crystal, space group, system, measured, theory, remark, result
monoclinic La2 O4, C2/m, -, -, r2SCAN, -, shear modulus G 53 GPa; elastic modulus 141 GPa
NiCl2, Imm2, -, NiCl2 (R-3m): formation enthalpy = -1.09 eV/atom (298 K), r2SCAN+U+rVV10, -, formation energy -0.93 eV atom⁻¹
Ag5PS4Cl2, Amm2, -, -, HSE06, -, calculated direct gap Eg^dir 2.91 eV
orthorhombic Fe2 La1 O6 Pr1, Pmc2_1, -, -, r2SCAN+U, -, bulk elastic modulus 178 GPa
AgAlTe2, I-42d, "gap: HSE06, wavelength: 589, thickness: 500", -, "PBE with spin-orbit coupling, by independent particles and with the shift to HSE06's gap", -, IPA optical dielectric constant including spin-orbit interaction 7.82
chalcopyrite lithium gallium telluride, -, -, -, an optimally tuned hybrid (PBE-based), -, tuned short-range Hartree–Fock exchange fraction 35.2 %; quadratic spread of the Wannier function used to tune the functional 2.89 Å²
tetragonal Mn3SbN (manganese antimony nitride), P-4m2, -, -, r2SCAN, with spin-orbit coupling, ΔE vs. competing phases 31 meV per atom
monoclinic Gd3 Mg2 Na3 S8, C2, -, -, PBE, -, energetic preference for ferromagnetism over the lowest-lying alternative ordering -3 meV per magnetic atom
tetragonal Cl1 Li2 N3, P-4m2, -, -, PBE, -, shear modulus G 6 GPa; elastic modulus 17 GPa
orthorhombic Br3 Cs1 Cu2, Cmcm, -, -, PBE, -, formation energy -0.80 eV atom⁻¹
monoclinic Cu2ZnSiSe4 (copper zinc silicon selenide), Pc, -, "Cu2ZnSiSe4 (orthorhombic wurtz-stannite, Pmn21): density = 5.25 g/cm³ (calculated from X-ray cell)", r2SCAN, -, calculated density 5.27 g/cm^3; atomization energy per atom 3.50 eV atom⁻¹
rhombohedral Ag1 K1 La2 Se4, R-3m, -, -, r2SCAN, -, formation energy -1.78 eV atom⁻¹